First-principles data

| compound | space group | method | result |
|---|---|---|---|
| K2Ag2NpTe4 | C2/m | r2SCAN+rVV10 | mean electron mass 4.10 m_e |
| HoTe3 | Cmcm | r2SCAN+rVV10 | mean Bader charge (Ho) 1.74 e; mean Bader charge (Te) -0.58 e |
| Ga1 Hf4 Zr1 | C2/m, no. 12 | r2SCAN meta-GGA | quadrupole coupling size (Ga) 9.12 MHz; highest NQR line (Ga) 5.20 MHz |
| Nb3 Sc1 Se6 | P6₃/mcm, no. 193 | r2SCAN meta-GGA | energy above hull 0.0 meV/atom; cohesive energy 5.15 eV/atom; density 6.17 g/cm³ |